Calculated properties

According to DFT (r2SCAN), the (11-20) surface of RuCo5Ni in R3m (6.3 Å film) has a calculated electronic band gap of 0.0 eV. At the hybrid DFT (HSE06) level, a neutral Ba-on-Ca antisite in Ba2SrCa in P4mm (32-atom cell) shows an electronic density of states near the Fermi level (within about 0.4 eV) of 1.123 states/eV per atom. According to WC, the (010) surface of TaNb2Mo3 in Amm2 (6.4 Å film) has an electronic density of states near the Fermi level (within about 0.2 eV) of 1.324 states/eV per atom. At the DFT (r2SCAN) level, SnPb3GeSi in Cm shows an electronic density of states near the Fermi level (within about 0.4 eV) of 0.168 states/eV per atom and a mixing energy relative to SnGe$_{4}$Si and SnPb$_{4}$Si in the Cm structure of 28.27 meV/atom. According to DFT (PBEsol), the (001) surface of DySe in Fm-3m (11.5 Å film) has an electron work function of 2.6 eV. At the r2SCAN+D3(BJ) level, hafnium-site gallium (GaHf) in NaCl-type HfC (1 in 16) shows an energy of substitution of 6.0 eV. According to DFT (r2SCAN), Ti$_{2}$PdPt in C2/m, monoclinic has a mean Pt–neighbor distance (12 nearest neighbors) of 2.794 angstrom and a mean Pd–neighbor distance (12 nearest neighbors) of 2.797 angstrom. According to hybrid DFT (HSE06), TbPd2Sn in Fm-3m has a net magnetic moment μ of 1.5 Bohr magnetons per atom. At the DFT (r2SCAN) level, rock-salt ZnO in Fm-3m shows a lattice constant a of 4.278 angstrom, a volumetric mass density of 6.902 g/cm^3, an average nearest-neighbour interatomic distance of 2.139 angstrom and a minimum nearest-neighbour distance of 2.139 angstrom. Measurements on it find a = 4.28 Å (NaCl type) and a density of 6.91 g/cm³ (rock salt). According to rSCAN, Al$_{2}$GeS(110) surface in I$\bar{4}$2d, tetragonal (9.9 Å film) has a CBM depth below vacuum of 4.6 eV. According to hybrid DFT (HSE06), ordered Cd$_{0.5}$Zn$_{0.5}$Se(100) surface in Pmn2$_{1}$, orthorhombic (8.2 Å film) has a CBM depth below vacuum of 3.7 eV. According to DFT (PBEsol), BaInSb in Pnma, orthorhombic has an isotropic shear modulus μ (Hill approximation) of 15.15 GPa, a Hill-averaged Young's modulus of 38.94 GPa, a ν$_{VRH}$ of 0.285, a longitudinal acoustic velocity (polycrystalline average) of 2.932 km s⁻¹, a polycrystalline transverse sound velocity of 1.607 km s⁻¹ and an elastic-constant Debye temperature T$_{D}$ of 162.7 K.